We ran CCSD(T)//ωB97X-D3(BJ) on the gas-phase dissociative ionization e⁻ + CF3NF2 → CF3 + NF2⁺ + 2 e⁻ (parent molecule: pentafluoromethylamine) and found that its thermochemical threshold energy at 0 K is 14.31 eV.
When an isolated neutral Cu–Ge atom pair (lowest electronic state found, classical scattering by the repulsive part of the potential, by centre-of-mass energy) is calculated with scalar-relativistic MP2 (remark: not checked against measurements), the momentum-transfer cross section (at 100 eV) is 3.56 Å², the momentum-transfer cross section (at 300 eV) is 2.30 Å² and the momentum-transfer cross section (at 1000 eV) is 1.25 Å².
We ran ωB97M-V//ωB97X-D3(BJ) on the breakup of the free negative ion CHFCl⁻ into CHCl and F⁻ fragments (remark: not checked against measurements; a ground state's spin is unsure) and found that its dissociation energy at 0 K is 2.63 eV.
When a single Rh adatom at an A-type step on Rh(111) with Sn in every other edge site is calculated with transition-state theory on r2SCAN+rVV10 with PBEsol's prefactor (remark: this method missed its lab check on barriers; the slab's magnetism may be an artefact; the added element's arrangement is assumed; the prefactor is assumed, and may be tenfold off), the rate per path of descending the step by exchange (25 °C) is 8.8e+09 s⁻¹, the rate per path of descending the step by exchange (100 °C) is 2.6e+10 s⁻¹ and the rate per path of descending the step by exchange (250 °C) is 8.7e+10 s⁻¹.
When the reaction O-H* + Ru(tmm)(CO)3 → O-Ru(CO)3(tmm·H)* (Ru(tmm)(CO)3 = tricarbonyl(trimethylenemethane)ruthenium) at a full inhibitor layer of acetic acid (bound by AcOH + OH* → C2H3O2* + H2O; 0.7 per nm²) on methylated amorphous SiO$_{2}$ with 2.8 × 10¹⁴ Si-CH$_{3}$/cm² and 1.4 × 10¹⁴ OH/cm² (SiOCH model) (1.45 nm² cell, gas at 10 Pa) is calculated with transition-state theory on r2SCAN+rVV10 (remark: not checked against measurements; one patch of a glass that a learned potential made; the slab may have a lower form; with estimated vibrations), the log10 of the prefactor of the reaction from the adsorbed state in s⁻¹ (250 °C) is 13.1 and the log10 of the rate constant of the reaction from the adsorbed state in s⁻¹ (250 °C) is -11.4.
When an O atom (neighbours Ga at 2.00 Å (which has 5 O), Zn at 2.03 Å (5 O), Zn at 2.08 Å (4 O), In at 2.10 Å (4 O); 2.91 Å from the defect) at an O vacancy (charge +2; the missing O was bonded to 1 In, 1 Ga and 1 Zn; nearest metals In at 2.6 Å, Zn at 2.9 Å and Zn at 3.4 Å) in amorphous InGaZnO4 of low density (5.24 g/cm³) is calculated with HSE06 on r2SCAN geometries (remark: such values missed their lab check; a learned potential made the glass; includes a lasting rearrangement of the glass), the quadrupole coupling C_Q of ¹⁷O is -2.46 MHz and the field-gradient asymmetry η is 0.53.
We ran r2SCAN+rVV10 on one cobalt atom on an unsupported 1T-phase PtSe$_{2}$ monolayer with one selenium vacancy on the upper side (at the transition state for passing through) and found that its deformation energy of the sheet is 1.92 eV.
We ran r2SCAN meta-GGA on polar orthorhombic ZrO$_{2}$ with Ti substituting for 12.5% of the cations (stress-free, one quasi-random Zr28Ti4O64 cell, lowest unconstrained path found for polarization reversal in 32 formula units) (remark: not checked against measurements) and found that its switching barrier is 11.7 meV per formula unit.